First-principles data

Task: estimate the r2SCAN+rVV10 result for one Li atom on a free-standing octahedral (1T) TiS2 monolayer missing one S atom from the upper face and a nearest S atom from the lower face (remark: this method missed its lab check; the empty opening is metastable).
Answer: binding energy (at its deepest site, against the free atom, positive if bound) 3.29 eV, energy relative to the free atom (at the transition state for passing through) -1.69 eV, energy relative to bulk Li (at its deepest site) -1.68 eV, energy relative to bulk Li (at the transition state for passing through) -0.07 eV, energy relative to an adatom on the pristine sheet (at its deepest site) 0.21 eV and energy relative to an adatom on the pristine sheet (at the transition state for passing through) 1.81 eV

Q: What does PBEsol on HSE06 geometries give for a Ge substitutional on Si neighboring an O interstitial defect (Ge_Si–O_i) in beta-Si3N4 (charge -1, spin 1/2, about C1 symmetry, nucleus: Si with 4 N at 1.72 to 1.75 Å, 2.98 Å from the atom with the most spin) (remark: this charge is never the stable one; the isotropic part lacks core polarization)?
A: The isotropic ²⁹Si hyperfine coupling a is 1.59 MHz and the axial ²⁹Si hyperfine coupling b (A∥ = a + 2b) is -0.58 MHz.

Task: estimate the harmonic transition-state theory on r2SCAN+rVV10//rev-vdW-DF2 result for Mo(CH2CHCH2)* + H* → Mo* + CH3CHCH2* on Mo(110) (remark: the same calculation in rev-vdW-DF2 missed its lab check on barriers).
Answer: log10 of the forward rate constant in s⁻¹ (200 °C, per site at unit coverages) -0.8, log10 of the forward rate constant in s⁻¹ (300 °C, per site at unit coverages) 1.7, log10 of the forward rate constant in s⁻¹ (400 °C, per site at unit coverages) 3.5 and log10 of the backward rate constant in s⁻¹ (300 °C, per site at unit coverages) 7.8

Task: estimate the ωB97M-V//r2SCAN+rVV10 result for the reaction BCl3(g) → BCl2* + Cl* (dissociative adsorption) at the two atoms of one dimer (bare Ge and bare Ge) on Si(001)-(2×1):H surface, apart from the reacting sites (2.36 nm² surface cell) (remark: not checked against measurements).
Answer: reaction energy (from the separated reactants to the product) -1.76 eV

Q: What does r2SCAN give for ZnO (P63mc) with Ga on 1.39% of the Zn sites (5.9×10²⁰ cm⁻³) (periodic array of neutral dopants, at the undoped r2SCAN lattice, no spin-orbit coupling) (remark: not checked against measurements)?
A: The band velocity relative to the undoped band's (corrected for the array's band folding, at the Fermi surface) is 1, the spectral weight kept by the unfolded band (at the Fermi surface) is 99 %, the share of the band on Ga (at the Fermi surface) is 1.1 % and the share of the band on the replaced atom before doping (at the Fermi surface) is 0.6 %.

Task: estimate the r2SCAN-D4//ωB97X-D3(BJ) result for gaseous CF3SH (name: trifluoromethanethiol) (remark: not checked against measurements).
Answer: adiabatic electron affinity (the anion is in loosely held pieces) 0.96 eV and anion vertical detachment energy (the anion is in loosely held pieces) 2.71 eV

Task: estimate the r2SCAN+rVV10 result for tetragonal (P42/nmc) Hf0.5Zr0.5O2 with uncompensated vacancies on 1.56% of the O sites (stress-free, one quasi-random Hf16Zr16O63 cell).
Answer: volume per cation site 33.20 Å³

Task: estimate the a collision-limit estimate on r2SCAN-D4//PBE0-D3(BJ) result for the gas-phase reaction AuMe3(NH3) → AuMe3 + NH3 (remark: not checked against measurements).
Answer: log10 of an upper bound on the high-pressure rate constant in s⁻¹ (200 °C) 5.3, log10 of an upper bound on the high-pressure rate constant in s⁻¹ (300 °C) 7.4 and log10 of an upper bound on the high-pressure rate constant in s⁻¹ (400 °C) 8.9

Q: What does one-shot HSE06 on r2SCAN+rVV10 orbitals and geometries give for brookite TiO2(100) (Pbca, free-standing slab, 6 cation layers) (HF adsorbed on both surfaces at 3 per 28 Å² each, indexed to lattice parameters 9.2, 5.4 and 5.1 Å) (remark: this method missed its lab check; some molecules are loosely bound and turn easily; sensitive to the arrangement of H; the k-mesh can miss a band edge)?
A: The ionisation energy (from the bulk band edge, mean of both faces) is 8.68 eV.

Q: What does r2SCAN+rVV10 give for the reaction O-H* + MoO2Cl2 → O-MoO2Cl* + HCl at a full inhibitor layer of trimethoxy(propyl)silane (bound by Si(nPr)(OMe)3 + H* → SiC5H13O2* + CH4O; 2.3 per nm²) on hydroxylated (-111) surface of monoclinic ZrO2, with 4.5 bridging OH groups per nm² (1.33 nm² supercell) (remark: not checked against measurements; other bonds change too)?
A: The reaction energy (from the separated reactants to the adsorbed products) is 0.53 eV and the reaction energy (from the separated reactants to the separated products) is -0.16 eV.

Task: estimate the r2SCAN+rVV10 result for polar orthorhombic (Pca21) HfO2 ((111) film at -3% biaxial strain, single domain, axis 1 the long one and 3 along the polarization as counted from fluorite).
Answer: clamped-ion piezoelectric constant e33 0.63 C/m², internal-strain part of the piezoelectric constant e33 -2.70 C/m² and clamped-ion elastic constant C33 490 GPa

Q: What does DLPNO-CCSD(T)/CBS//B3LYP-D4 plus ωB97M-V/SMD solvation give for the aqueous cleavage of the Si-O bond of SiF2-O in the ring SiF2O(SiH2O) (a cluster model of strained SiO2) by acid hydrolysis with H3O⁺ (plus 3 explicit H2O, etchant conc. 1 M, proceeding associatively) (remark: this method missed its lab check; no saddle was found, so a constrained structure stands in for it; probably too high, as the hydronium must stay beside the bond)?
A: The Gibbs energy of the first transition state relative to the separated reactants (Si-O forms, 25 °C) is 38.1 kJ/mol.

Q: What does r2SCAN give for a-SiOₓ, x = 1.5, with a single Mo interstitial (net charge 0, mean of per-cell minimum-energy sites) (remark: this method missed its lab check; the glass is a bond-switching model)?
A: The distance from Mo to its nearest atom is 2.20 Å.

Q: What does scalar-relativistic r2SCAN give for an isolated Na⁰–Cr⁰ atom pair (lowest electronic state identified)?
A: The highest occupied orbital energy (0.15 Å apart) is -5.74 eV, the highest occupied orbital energy (0.2 Å apart) is -5.35 eV, the highest occupied orbital energy (0.25 Å apart) is -4.79 eV, the highest occupied orbital energy (0.3 Å apart) is -4.47 eV, the highest occupied orbital energy (0.35 Å apart) is -4.40 eV and the highest occupied orbital energy (0.4 Å apart) is -3.86 eV.

Q: What does PBE0-D3(BJ) on r2SCAN+rVV10 geometries give for the reaction Si-N + H2O → Si-OH + H-N of one molecule with one Si-N bond in amorphous SiBCN with 8 at.% H (Si28B24N54C8H10 model) (mean value for 3 representative bonds) (remark: the same calculation in r2SCAN+rVV10 missed its lab check on reaction energies; the glass is a bond-switching model; this glass's gap and easiest reactions may be those of defects; many such bonds gave no path; at some sites the attacked bond doesn't fully break)?
A: The reaction energy (from the free gas and the empty glass, negative if favourable) is 0.73 eV.

Task: estimate the ωB97M-V/C-PCM//B3LYP-D4 result for the aqueous cleavage of the Si-H bond of SiH(SiH3)2-H (a cluster model of silicon) by water (helped by ethylenediamine) (plus 3 explicit H2O, etchant conc. 1 M, proceeding associatively) (remark: this method missed its lab check).
Answer: Gibbs energy barrier at 25 °C (largest rise from the reactants or any minimum reached first) 83.8 kJ/mol and log10 of the Eyring rate per bond in s⁻¹ (25 °C, 1 mol/L of etchant) -1.9